First-principles data

GaN(0001) with 75% of a monolayer of Cl, counted per top Ga atom, one impact of a neutral 50 eV Ar atom, normal incidence (polar angle 0°), impact parameter 0.1 Å to the highest atom (Cl), 0.13 Å to Cl 2.1 Å above the top and 0.40 Å to Ga at the top, slab temperature 0 K | r2SCAN molecular dynamics (remark: one trajectory, not a mean) | greatest depth of the Ar (below the host's highest atom, negative above it): -2.98 Å | closest approach of the projectile to any Cl atom: 1.35 Å | closest approach of the projectile to any Ga atom: 3.12 Å | greatest recoil energy of any of the slab's N atoms: 2.60 eV | greatest recoil energy of any of the slab's Ga atoms: 28.83 eV | greatest recoil energy of any of the slab's Cl atoms: 26.37 eV
free-standing single-layer graphene, one impact of a neutral 50 eV Ar atom, perpendicular incidence, impact site 0.1 Å from the centre of the largest hollow among the top atoms, path missing one top C by 1.32 Å and another top C by 1.36 Å, slab temperature 0 K | r2SCAN molecular dynamics (remark: one trajectory, not a mean) | greatest depth of the Ar (below the host's highest atom, negative above it): 0.19 Å | closest approach of the projectile to any C atom: 1.71 Å | greatest recoil energy of any of the slab's C atoms: 4.67 eV
α-quartz SiO2(0001) with 9.7 geminal silanols per nm², after adding 5.6 HF per nm², one impact of a neutral 50 eV Ar atom, incident along the normal, aimed at a point 0.1 Å from the highest Si atom, on a line that passes 0.63 Å from O 3.1 Å above the top and 0.63 Å from H 2.6 Å above the top, slab at 0 K | r2SCAN molecular dynamics (remark: one trajectory, not a mean) | greatest depth of the Ar (below the host's highest atom, negative above it): -0.73 Å | closest approach of the projectile to any F atom: 1.93 Å | closest approach of the projectile to any H atom: 1.53 Å | closest approach of the projectile to any O atom: 1.48 Å | closest approach of the projectile to any Si atom: 3.13 Å
initially bare TiN(100), after adding 8.4 O per nm², one impact of a neutral 25 eV Ar atom, perpendicular incidence, path 1.91 Å from O lying 0.2 Å above the top and 0.89 Å from N lying 2.0 Å below the top, slab temperature 0 K | r2SCAN molecular dynamics (remark: one trajectory, not a mean) | greatest depth of the Ar (below the host's highest atom, negative above it): 1.09 Å | closest approach of the projectile to any N atom: 1.77 Å | closest approach of the projectile to any O atom: 2.10 Å | closest approach of the projectile to any Ti atom: 1.65 Å | greatest recoil energy of any of the slab's Ti atoms: 7.85 eV | greatest recoil energy of any of the slab's N atoms: 3.10 eV